Task: estimate the r2SCAN result for an H at an O vacancy site in amorphous In Ta oxide with In and Ta in the atomic ratio 5:1 (+1 charge state, H–In and H–Ta bond lengths 1.87 and 1.94 Å, shortest H···O distance 2.31 Å) (remark: a learned potential made the glass; this method's wavenumbers just missed their lab check).
Answer: highest-frequency H vibrational mode (harmonic) 1699 cm-1 and QTAIM charge of H -0.51 e

Task: estimate the r²SCAN + T-matrix result for a Mo$_{\mathrm{In}}$ center in InAs (indium arsenide) (net charge: +1, number of unpaired electrons: 2) (remark: not checked against measurements; the defect's scattering is probably a little low; a charged defect's resonance can depend on the cell's size; leaves out scattering by the defect's spin or reorientation; the host's gap nearly or wholly closes in this functional).
Answer: frequency of the lowest phonon-scattering resonance, sharp or broad, determined from scattering phase shifts 2.3 THz

Q: What does r²SCAN ΔSCF give for Ca$_{\mathrm{Al}}$-B$_{\mathrm{Al}}$ in AlN (aluminum nitride) (charge -1, atom: N with 1 B at 1.45 Å, 2 Al at 1.87 Å and 1 Ca at 2.24 Å, 1.5 Å from the defect) (remark: such values missed their lab check)?
A: The ΔBE(N 1s) vs. defect-free bulk is -0.69 eV, the initial-state N 1s binding-energy shift with respect to the pristine crystal is -0.74 eV and the ΔE$_{B}$(N 1s) due to final-state effects (vs. the pristine host) is 0.05 eV.

Q: What does ωB97M-V//r²SCAN+rVV10 give for MgCp2 adsorbed on bare In0.5Ga0.5As(110) (coverage 0.69 per nm², intact) (remark: the same calculation in r2SCAN+rVV10 missed its lab check; partly dissociated, with a bond stretched by over 18%; the alloy is an ordered stand-in)?
A: The adsorption energy, negative when adsorption is favourable is -1.14 eV.

Q: What does r²SCAN+rVV10 give for Hf$_{0.25}$Zr$_{0.75}$O$_{2}$:Al (Pca2₁, 12.5% cation-site substitution, 3.12% of O sites vacant for charge balance) (fully relaxed Zr$_{21}$Hf$_{7}$Al$_{4}$O$_{62}$ supercell, one special quasi-random structure) (remark: not checked against measurements; a more distorted form of the stress-free polar phase is lower)?
A: The lattice constant a is 5.234 Å, the unit-cell parameter b is 5.015 Å and the c-axis lattice constant is 5.063 Å.

Q: What does PBE0-D3(BJ)/SMD//B3LYP-D4 give for the aqueous oxidation of the Si-Si bond of SiH(NH2)2-SiH3 (a cluster model of silicon-rich nitride) by HO2⁻ (3 further explicit waters, etchant at 1 mol/L, multistep oxidation) (remark: this method missed its lab check; the change with temperature is unreliable; probably overstates the barrier, as another protonated group would leave first)?
A: The common logarithm of the transition-state theory (TST) rate per bond per second in 1 molar etchant at 80 °C is 6.8.

Q: What does r²SCAN with HSE06 band edges give for interstitial Mo in ferroelectric LiNbO3 (space group R3c) (remark: a lower state may be missing; less sure for a partly filled d or f shell; the host's gap is unsure; the guest may have taken a host atom's site)?
A: The triple donor level (3+/2+) above E$_{v}$ is 3.86 eV, the triple donor level (3+/2+) below E$_{c}$ is 1.17 eV, the transition level (2+/0) above E$_{v}$ is 3.91 eV and the transition level (2+/0) below E$_{c}$ is 1.12 eV.

Task: estimate the G0W0@ωB97X-D3(BJ)//ωB97X-D3(BJ) result for gaseous GaMe2(OiPr) (name: isopropoxodimethylgallium).
Answer: negative of the energy of occupied level 1 relative to vacuum, counted from the highest, degenerate levels grouped 9.8 eV

Task: estimate the r²SCAN+rVV10//rev-vdW-DF2 result for *MoCl$_{5}$ → *MoCl$_{4}$ + *Cl on NH*-precovered Mo(321), 10.8 NH* nm⁻² (A = 1.11 nm²) (remark: the same calculation in rev-vdW-DF2 missed its lab check on clean surfaces' barriers; the layer rearranges into a higher form than its reference, and a lower one may exist; the saddle has no imaginary mode on a rigid slab).
Answer: forward barrier E$_{a}$,fwd, referenced to the adsorbed reactant 0.17 eV

Q: What does r2SCAN give for an added Al atom in RuSi (ruthenium monosilicide) (space group Pm$\bar{3}$m, #221) (Si-site kick-out, with the displaced Si kept in the cell)?
A: The local magnetic moment on Al is 0 μB, the Ω$_{rel}$ is 25.3 Å3, the d$_{min}$(Al-Ru) is 2.59 Å and the d$_{min}$(Al-Si) is 2.70 Å.

Q: What does RPBE at r²SCAN's lattice give for Zr$_{\mathrm{Y}}$-Si$_{\mathrm{Y}}$ in cubic yttrium oxide (space group Ia$\bar{3}$, #206) (charge 0, C1 symmetry, local vibrational mode: the highest of 3) (remark: its lab check passed, but had no case like this)?
A: The harmonic wavenumber is 736 cm-1.

Task: estimate the r²SCAN on HSE06 geometries result for Zr$_{\mathrm{Hf}}$-Lu$_{\mathrm{Hf}}$ in monoclinic hafnium oxide (space group P2$_{1}$/c, #14) (charge 0, spin 1/2, about C1 symmetry, nucleus: O with 3 Hf at 2.04 to 2.17 Å, 2.7 Å from the atom with the most spin) (remark: in a test radical the isotropic part was over 25% off the all-electron value).
Answer: ¹⁷O A$_{iso}$ -15.0 MHz and ¹⁷O anisotropic hfi parameter (A∥ − a)/2 -15.3 MHz

Task: estimate the r²SCAN+rVV10 result for polar orthorhombic ZrO$_{2}$ (space group Pca2_1) with 3.12% of the cations replaced by Al and 3.12% by V (fully relaxed Zr$_{30}$AlVO$_{64}$ supercell, one special quasi-random structure).
Answer: average Born effective charge of Al 3.53 e, average Born effective charge of Zr 5.38 e, average Born effective charge of V 5.71 e and average Born effective charge of O -2.67 e

Task: estimate the PBEsol result for a foreign Mn atom on the (111) crystal face of Ir (iridium) (space group Fm$\bar{3}$m, #225) (manganese adatom in a threefold fcc hollow of the terrace, coverage of one atom per 8.1 Å of step, on unreconstructed vicinal (332) with terraces of width 12.5 Å and close-packed B steps exposing triangular microfacets) (remark: not checked against measurements; on a coarse k-mesh).
Answer: energy above the most favorable adatom position on the terrace 0.07 eV

Q: What does DD-RSH-CAM give for a Fe$_{\mathrm{Al}}$ center in Al$_{2}$SbAs (space group P$\bar{4}$m2, #115) (alloy with ordered site occupancies) (remark: may be too deep; this method missed its lab check on levels)?
A: The E$_{ZPL}$ (electron capture, initial charge 0) is 0.97 eV, the lattice reorganization energy λ (e⁻ capture, initial q = 0) is 0.14 eV, the avg. phonon energy (e⁻ capture at q = 0) is 37 meV, the lower-bound estimate of the Huang–Rhys parameter S for electron trapping in charge state 0 is 4.0, the classical barrier for nonradiative electron capture in the 0 charge state is 1.16 eV and the vertical emission energy for radiative electron capture by the 0 state is 0.82 eV.

Q: What does r2SCAN give for an O atom (bonded to 1 In, 1 Ga and 1 Zn; to 2 In, 1 Ga and 1 Zn without the defect; 1.81 Å from the defect) at an O vacancy holding two H (charge +2; as one H on metal and a hydroxyl; the missing O was bonded to 3 In and 1 Zn; nearest metals In at 2.2 Å, In at 2.4 Å, Zn at 2.5 Å, In at 3.1 Å and In at 3.2 Å) in amorphous In-Ga-Zn oxide (In:Ga:Zn = 1:3:6) (remark: such values missed their lab check; a learned potential made the glass)?
A: The C_Q (e²qQ/h) of ¹⁷O is 3.52 MHz and the electric field gradient asymmetry parameter is 0.37.